DFT results

Ti3Ir2Ge3 (P-62m) was studied in r2SCAN, where its formation enthalpy equals -0.7 eV per atom.
Within r2SCAN, Re$_3$As$_7$ (Im$\bar{3}$m) (remark: metallic, and in good metals electrons carry most of the heat) is found to have an electronic heat conductivity λ$_e$ at 300 K by the Wiedemann–Franz–Lorenz law of 1.7 W m⁻¹ K⁻¹, a Pugh ratio (K/G) of 1.93, a longitudinal elastic wave velocity (v$_l$) of 5.25 km/s, a sound velocity v$_T$ (shear mode) of 2.91 km/s, a Debye velocity of 3.24 km/s, a θ$_D$ of 375 K and a κ$_L$,min of 0.93 W m⁻¹ K⁻¹.
La$_2$Pt$_4$In$_5$ (Fmmm) was studied in r2SCAN, where its mean atoms-in-molecules (AIM) basin volume for La equals 23.8 Å^3, its mean atoms-in-molecules (AIM) basin volume for Pt equals 25.4 Å^3 and its mean atoms-in-molecules (AIM) basin volume for In equals 20.4 Å^3.
Within r2SCAN, Zr$_5$Zn$_4$Ga (P4/mmm) is found to have a V$_{zz}$(Ga) of -5.14 ×10²¹ V/m², an EFG asymmetry (Ga) of 0.00, a magnitude of the Ga quadrupole coupling constant of 21.3 MHz and a highest nuclear quadrupole resonance frequency of gallium of 10.6 MHz.